Computed values

compound & symmetry & functional & density of states within about 0.2 eV of the Fermi level [states/eV per atom] \\
\hline
Ta8Co & I4/mmm & r²SCAN & 0.867 \\